Simulation summary

Task: estimate the HSE06 hybrid DFT result for YAgOS (R-3m).
Answer: V/N 17.4 Å^3/atom